Calculations on Co2RhIr [I-4m2] with r2SCAN with spin–orbit coupling yield a local orbital moment on Ir for spin quantisation along the c axis of 0.026 μ_B and an orbital magnetic moment of iridium with spins along the a axis of -0.034 μ_B.

Calculations on cubic PtAs₂(100) on rhombohedral RbSmO₂(0001) with r2SCAN+rVV10 with HSE06 band edges (remark: 4f levels left out) yield a valence-band offset (PtAs₂ minus RbSmO₂) of 0.33 eV.